DFT results

Calculations on a Ga atom (bonded to 4 O at 1.81 to 1.90 Å) in glassy InGaZnO4 (quenched, defect-free, sample ID 3) with HSE06 on r2SCAN geometries (remark: such values missed their lab check; a learned potential made the glass) yield a ⁷¹Ga quadrupole coupling constant (C_Q) of 10.8 MHz.